Simulation summary

We ran r2SCAN on Mg2InSbO6 [R3, #146] and found that its NN Sb–O separation is 1.98 Å, its NN Mg–O separation is 2.02 Å and its NN In–O separation is 2.10 Å.
When electron transport in NiSiTe [Pca2_1, #29] is calculated with HSE06+SOC, the thermoelectric power at 900 K and a carrier density of 1e+18 cm⁻³ is 70 μV K⁻¹, the thermoelectric power at 900 K and a carrier density of 1e+19 cm⁻³ is 69 μV K⁻¹, the thermoelectric power at 900 K and a carrier density of 1e+20 cm⁻³ is 61 μV K⁻¹ and the thermoelectric power at 900 K and a carrier density of 1e+21 cm⁻³ is -44 μV K⁻¹.
When AlCrSnO6 [P4_2nm, #102] (300 K) is calculated with r2SCAN+U, the phonon frequency below which 50% of the heat is carried for a grain size of 100 nm is 116 cm^-1 and the phonon frequency below which 90% of the heat is carried for a grain size of 100 nm is 301 cm^-1.
When Nb3Si2 [P4/mbm] is calculated with r2SCAN, the highest lattice vibrational frequency is 472 cm^-1, the average phonon frequency is 250 cm^-1, the ΘD from the first moment of the phonon DOS is 479 K, the largest gap in the phonon spectrum is 92 cm^-1, the zero-point energy is 46.4 meV per atom and the specific heat cv at 298 K is 0.325 J/(g K).
We ran r2SCAN on Cu2F5 [C2/c] and found that its mean force-constant self-term for Cu is 285 N/m and its mean force-constant self-term for F is 119 N/m.
When electron transport in Sr2SnO4 [Cmce, #64] is calculated with HSE06+SOC, the thermoelectric power at 900 K and a carrier density of 1e+18 cm⁻³ is -514 μV K⁻¹, the thermoelectric power at 900 K and a carrier density of 1e+19 cm⁻³ is -318 μV K⁻¹ and the thermoelectric power at 900 K and a carrier density of 1e+20 cm⁻³ is -141 μV K⁻¹.
When hole carriers in AgBi(SO4)2 [R-3, #148] is calculated with r2SCAN+SOC, the thermoelectric power at 900 K and a carrier density of 1e+18 cm⁻³ is 826 μV K⁻¹, the thermoelectric power at 900 K and a carrier density of 1e+19 cm⁻³ is 628 μV K⁻¹, the thermoelectric power at 900 K and a carrier density of 1e+20 cm⁻³ is 430 μV K⁻¹ and the thermoelectric power at 900 K and a carrier density of 1e+21 cm⁻³ is 230 μV K⁻¹.
When hole carriers in Ba2InO3F [P4/nmm, #129] is calculated with HSE06+SOC, the (PF/τ)_max (300 K) is 8.4 ×10¹⁰ W/(m K² s), the (PF/τ)_max (600 K) is 15 ×10¹⁰ W/(m K² s) and the (PF/τ)_max (900 K) is 22 ×10¹⁰ W/(m K² s).
When SrLaMgTaO6 [Pc, #7] is calculated with r2SCAN, the specific heat cv at 298 K is 0.375 J/(g K).
When Cs2PdSb2 [Cmcm, #63] is calculated with r2SCAN+SOC (remark: The undoped crystal's own electrons and holes change the coefficient by 10 μV/K or more up to 10¹⁹ per cm³ at 900 K, and the second set's often at heavier doping and lower temperature too. Those values, of which some even have their sign reversed, hang on the gap, and on giving electrons and holes the same relaxation time. HSE06 gives these bands a gap of 1.23 eV), the undoped a-axis Seebeck coefficient at 600 K is -692 μV K⁻¹, the undoped a-axis Seebeck coefficient at 900 K is -541 μV K⁻¹, the undoped b-axis Seebeck coefficient at 600 K is -339 μV K⁻¹, the undoped b-axis Seebeck coefficient at 900 K is -206 μV K⁻¹, the undoped c-axis Seebeck coefficient at 600 K is -93 μV K⁻¹ and the undoped c-axis Seebeck coefficient at 900 K is -123 μV K⁻¹.
When the Cu 2p photoelectron line of BiCuOSe [P4/nmm, #129] (reference: copper, in space group 225) is calculated with r2SCAN, the VBM-referenced binding energy (BE) is 932.30 eV, the core-level binding energy shift is -0.40 eV, the initial-state core-level shift is -1.31 eV and the core-level shift due to final-state effects is 0.91 eV.
We ran r2SCAN+SOC on holes in anhydrite (CaSO4) [Cmcm] and found that its thermoelectric power at 300 K and a carrier density of 1e+18 cm⁻³ is 713 μV K⁻¹, its thermoelectric power at 300 K and a carrier density of 1e+19 cm⁻³ is 515 μV K⁻¹, its thermoelectric power at 300 K and a carrier density of 1e+20 cm⁻³ is 319 μV K⁻¹ and its thermoelectric power at 300 K and a carrier density of 1e+21 cm⁻³ is 148 μV K⁻¹.
We ran r2SCAN+U on Mg2VO3 [P-3m1] and found that its lattice vibrational free energy at 50 K is 71 meV per atom, its lattice vibrational free energy at 100 K is 71 meV per atom, its lattice vibrational free energy at 200 K is 66 meV per atom, its lattice vibrational free energy at 298 K is 55 meV per atom, its lattice vibrational free energy at 600 K is -16 meV per atom and its lattice vibrational free energy at 1000 K is -165 meV per atom.
We ran PBEsol on HSE06 bands+SOC on hole carriers in B1 BaO (remark: The power factor isn't converged with the carriers' mesh of wavevectors) and found that its drift mobility μd at T = 300 K is 11 cm² V⁻¹ s⁻¹, its weighted carrier mobility at 300 K is 64 cm² V⁻¹ s⁻¹, its D(300 K) is 0.28 cm²/s, its transport lifetime τtr at 300 K is 6.8 fs, its relative contribution of the acoustic branches to electrical resistivity (nearest 5%) is 5 and its conductivity effective mass m*c at T = 300 K is 1.0 m0.
When hole carriers in Na3VO3S [R3c, #161] is calculated with HSE06+SOC (remark: The holes are so heavy that they may hop rather than move in bands, which the calculation assumes), the thermoelectric power at 600 K and a carrier density of 1e+18 cm⁻³ is 826 μV K⁻¹, the thermoelectric power at 600 K and a carrier density of 1e+19 cm⁻³ is 627 μV K⁻¹, the thermoelectric power at 600 K and a carrier density of 1e+20 cm⁻³ is 429 μV K⁻¹ and the thermoelectric power at 600 K and a carrier density of 1e+21 cm⁻³ is 230 μV K⁻¹.
When Sr3Sc(BO3)3 [R-3] (at 600 K) is calculated with r2SCAN, the κL along a in a single 100 nm grain is 1.1 W/m·K, the b-axis lattice thermal conductivity of a single 100 nm grain is 1.1 W/m·K and the phonon thermal conductivity in the c direction inside one 100 nm grain is 1.4 W/m·K.